Computed values

Within r²SCAN+U, tetragonal O5 Pu1 Tl4 (I4/m, tetragonal) is found to have a Tl 6s PDOS per atom integrated over occupied states of 1.7, a mean energy of the filled thallium 6s states measured from the valence band edge of -3.87 eV, a Tl 6p PDOS per atom integrated over occupied states of 0.7, a mean energy of the filled thallium 6p states measured from the valence band edge of -3.36 eV, a Pu 6d PDOS per atom integrated over occupied states of 1.7 and a mean energy of the filled plutonium 6d states measured from the valence band edge of -4.41 eV.
tetragonal Co1 Ge1 Nd1 (P4/nmm, tetragonal) was studied in DFT-r2SCAN, where its Vzz(Co) equals -2.43 ×10²¹ V/m², its cobalt electric field gradient (EFG) asymmetry parameter equals 0.16, its magnitude of the Co quadrupole coupling constant equals 24.7 MHz, its highest-frequency Co NQR line equals 5.27 MHz, its Vzz(Ge) equals 1.16 ×10²¹ V/m² and its germanium electric field gradient (EFG) asymmetry parameter equals 0.70.
Within DFT-r2SCAN, rhombohedral Ca3 Pt8 Y1 (R3m, rhombohedral) is found to have an electronic density of states N(EF) with SO coupling of 0.89 per eV per atom and a cohesive energy per atom with spin-orbit coupling (SOC) of 5.33 eV per atom.
LiV3I8 (R-3m) was studied in r²SCAN+U+rVV10, where its Bader volume averaged over Li sites equals 3.9 Å³, its Bader volume averaged over V sites equals 12.7 Å³ and its Bader volume averaged over I sites equals 42.9 Å³.
tetragonal Ag2 Ca1 Zn2 (I4/mmm, tetragonal) was studied in DFT-r2SCAN, where its hyperbolic bandwidth equals 0.00 eV and its average interband dielectric loss factor ε″ over the 800–2500 nm band equals 44.
rhombohedral Au1 Pd1 Sr1 Zn1 (R3m, rhombohedral) was studied in DFT-r2SCAN, where its magnitude of the Pd quadrupole coupling constant equals 98.4 MHz, its highest-frequency Pd NQR line equals 29.5 MHz, its Vzz(Zn) equals 7.11 ×10²¹ V/m², its zinc electric field gradient (EFG) asymmetry parameter equals 0.00, its magnitude of the Zn quadrupole coupling constant equals 21.0 MHz and its highest-frequency Zn NQR line equals 6.29 MHz.
GdSb (Fm-3m) was studied in r²SCAN+rVV10, where its real part of the relative permittivity at 633 nm equals 8.0 and its absorptive part ε2 of the complex permittivity for 633 nm light equals 13.
orthorhombic Nb7 Ta2 Ti3 (Immm, orthorhombic) was studied in DFT-r2SCAN, where its hyperbolic bandwidth equals 0.00 eV and its average interband dielectric loss factor ε″ over the 800–2500 nm band equals 51.